When the band of the antisymmetric Si-O stretch of O bonded to two Si (mixed with the O-C stretch of CH3 bonded to O; one mode per cell) at the reacting site after the step O-H* + Si(nPr)(OMe)3 → O-Si(OMe)3* + C3H8 on a-SiO₂ with 4.1 surface OH sites per nm² (cell area 1.5 nm²) is calculated with rev-vdW-DF2 (remark: not checked against measurements; one small patch, and a learned potential made the glass; the product may have lower forms), the integrated IR absorption intensity per cell, polarised along the surface normal is 89 km/mol. We ran PBEsol on the band of the Si-O stretch of O bonded to two Hf and Si (one mode per cell) at the reacting site after the step SiCl4 → SiCl3* + Cl* on clean monoclinic HfO₂(1̄11) surface (cell area 1.3 nm²) (remark: not checked against measurements; the product may have lower forms) and found that its integrated IR absorption intensity per cell, polarised along the surface normal is 140 km/mol. When the band of the Si-H stretch of SiH bonded to two Cl and Si (one mode per cell) at the reacting site after the step SiH2Cl2(g) → SiHCl2* + H* (at an adatom and the nearest rest atom (bare Si and bare Si)) on clean adatom-bearing Si(111)-2×2 (cell area 1.5 nm²) is calculated with r2SCAN+rVV10 (remark: not checked against measurements; the product may have lower forms), the integrated IR absorption intensity per cell, polarised along the surface normal is 24 km/mol. We ran PBEsol on the band of the Mo-N stretch of N bonded to Mo and Si (mixed with the Si-N stretch of N bonded to Mo and Si; twist of NH2 bonded to two Si; one mode per cell) at the reacting site after the step N-H* + MoF6 → N-MoF5* + HF on β-Si₃N₄(0001) with 6.0 NH₂/nm² and 6.0 NH/nm² (cell area 1.5 nm²) (remark: not checked against measurements; other bonds also changed, which the equation doesn't show; the product may have lower forms; rough, from few k-points) and found that its I_IR per cell (in-plane, x + y) is 54 km/mol. When the band of the rock of CH3 bonded to C (mixed with the wag of CH2 bonded to C and Zn; the 2nd highest in wavenumber of 3 such; one mode per cell) at the reacting site before the step ZnEt* → Zn* + Et* (earlier: ZnEt2 dissociates at its bond to Et) on bare iridium (111) substrate (cell area 1.0 nm²) is calculated with PBEsol (remark: not checked against measurements), the integrated IR absorption intensity per cell, polarised along the surface normal is 42 km/mol. When the band of the Hf-O stretch of O bonded to Hf and Si (mixed with the Si-O stretch of O bonded to Hf and Si; motion of the slab's own bonds; one mode per cell) at the reacting site after the step O-H* + HfCl4 → O-HfCl3* + HCl on Si0.5Ge0.5(100), with OH on each dimer's Si and H on its Ge, on alternate sides of the row (1.2 nm² cell) is calculated with r2SCAN+rVV10 (remark: not checked against measurements; one random arrangement of the alloy; the product may have lower forms), the integrated IR absorption intensity per cell, polarised along the surface normal is 0.4 km/mol. We ran PBEsol on the band of the symmetric C-H stretch of CH3 bonded to O (one mode per cell) at the reacting site before the step OMe* → H2C=O* + H* (earlier: OMe is adsorbed alone) on bare molybdenum (110) substrate (cell area 1.1 nm²) (remark: not checked against measurements) and found that its integrated IR absorption intensity per cell, polarised along the surface normal is 17 km/mol. We ran rev-vdW-DF2 on the band of the antisymmetric deformation of CH3 bonded to two Ru (the lower in wavenumber of 2 such; one mode per cell) at the reacting site after the step AlMe3 → AlMe2* + Me* on bare Ru(0001) (1.0 nm² cell) (remark: not checked against measurements; the product may have lower forms) and found that its integrated IR absorption intensity per cell, polarised along the surface normal is 0.0 km/mol. When the band of the bend of OH bonded to In and Zn (mixed with the Ga-O stretch of O bonded to Ga and Si; the lower in wavenumber of 2 such; one mode per cell) at the reacting site after the step O-H* + O-SiH2(NHtBu)* → (O)2SiH2* + tBuNH2 (earlier: SiH2(NHtBu)2 binds at O-H and loses NHtBu as tBuNH2) on amorphous InGaZnO4 with 6.9 OH per nm² (1.2 nm² cell) is calculated with rev-vdW-DF2 (remark: not checked against measurements; one small patch, and a learned potential made the glass; the product may have lower forms; less sure, as it couples to atoms that were held), the integrated IR absorption intensity per cell, polarised along the surface normal is 16 km/mol. We ran r2SCAN+rVV10 on the band of the umbrella of GeH3 bonded to Ge (2 modes per cell) at the reacting site after the step Ge2H6(g) → GeH3* + GeH3* (at the two atoms of one dimer (bare Ge and bare Ge)) on otherwise H-passivated Ge(001)-(2×1) surface (cell area 2.6 nm²) (remark: not checked against measurements; the product may have lower forms) and found that its integrated IR absorption intensity per cell, polarised along the surface normal is 180 km/mol. We ran PBEsol on the band of the antisymmetric C-H stretch of CH3 bonded to N (4 modes per cell) at the reacting site before the step SiMe3* → SiMe2* + Me* (earlier: SiMe3(NMe2) dissociates at its bond to NMe2) on bare aluminum (111) substrate (cell area 1.1 nm²) (remark: not checked against measurements) and found that its integrated IR absorption intensity per cell, polarised along the surface normal is 11 km/mol. We ran rev-vdW-DF2 on the band of the bend of OH bonded to two Al (the 2nd highest in wavenumber of 4 such; one mode per cell) at the reacting site after the step O-H* + HfCl4 → O-HfCl3* + HCl on a-Al₂O₃ with 7.2 surface OH sites per nm² (cell area 1.1 nm²) (remark: not checked against measurements; one small patch, and a learned potential made the glass; other bonds also changed, which the equation doesn't show; the product may have lower forms) and found that its integrated IR absorption intensity per cell, polarised along the surface normal is 25 km/mol.